Q: What does GGA-PBEsol give for the barium manganese bismuth oxide BaMn2Bi2O [P4/mmm, No. 123]?
A: The volume is 23 Å³ per atom.